Calculated properties

According to HSE06-D3(BJ)//r2SCAN+rVV10, the reaction O-Hf(NEtMe)3* + MeOH → O-Hf(NEtMe)2(OMe)* + HNEtMe (co-reactant's ligand exchange; following O-H* + Hf(NEtMe)4 → O-Hf(NEtMe)3* + HNEtMe; the grafted Hf is bonded to one O and one OH of the surface) on α-cristobalite SiO2(101) with 4.9 single Si-OH groups per nm² (1.63 nm² slab cell) (remark: r2SCAN+rVV10 missed its lab check on barriers; a barrierless path may exist) has an activation energy from the adsorbed state of 0.27 eV, a transition-state energy relative to the separated reactants of -0.55 eV, an Ea,rev (from adsorbed products) of 0.41 eV and a ΔE‡_overall, largest rise from any state to a subsequent one, desorption step included of 0.60 eV.
At the HSE06 on r2SCAN+rVV10 geometries level, Gd/Ta co-doped tetragonal Hf0.5Zr0.5O2 (P42/nmc) with 6.25% Gd and 6.25% Ta on the cation sites (relaxed lattice parameters and positions (zero stress), one Hf14Zr14Gd2Ta2O64 SQS, no configurational averaging) (remark: not checked against measurements; 4f levels left out) shows a highest occupied energy level vs. that of the polar Pca2_1 polymorph, aligned on the anions of -0.15 eV and a conduction band edge relative to that of the polar Pca21 phase, with levels aligned at the anions of 0.02 eV.
At the r2SCAN-D4//ωB97X-D3(BJ) level, the gas-phase DEA reaction CuI2 + e⁻ → CuI + I⁻ (remark: not checked against measurements; the double hybrid and the other functionals disagree) shows a 0 K thermochemical threshold energy of -0.65 eV.
At the r2SCAN+rVV10 level, the reaction Ge-H* + MoO2Cl2 → Ge-MoO2Cl* + HCl (ligand exchange on a hydrogen-ended surface) on Ge(111), with one H on each top Ge atom (1.25 nm² cell) shows a difference in zero-point energy between the transition state and the adsorbed state of -0.08 eV, a ZPE correction to the apparent activation barrier, measured from the separated reactants of -0.07 eV, a zero-point vibrational energy (ZPVE) correction to the adsorption energy of the reactant before it reacts of 0.01 eV and a ZPE(separated products) − ZPE(separated reactants) of -0.04 eV.